DFT results

## C in Fd-3m, B on C's site next to Ge on C's site, charge 0, C3v symmetry
RPBE at r2SCAN's lattice results
mean distance from B to 3 C neighbours (for the defect's B): 1.535 Å